compound, case, method, remark, C_Q (e²qQ/h) of ¹⁷O [MHz], quadrupolar asymmetry parameter η_Q
low-density a-InGaZnO4 (ρ = 4.75 g/cm³), "O atom (bonded to 1 In, 1 Ga and 1 Zn; to 2 In, 1 Ga and 1 Zn without the defect; 1.85 Å from the defect) at interstitial H (charge +1; as a hydroxyl; nearest metals Zn at 2.4 Å, In at 2.5 Å, Zn at 2.8 Å, Zn at 2.9 Å and Ga at 3.2 Å)", DFT-r2SCAN, such values missed their lab check; a learned potential made the glass; includes a lasting rearrangement of the glass, 3.26, 0.21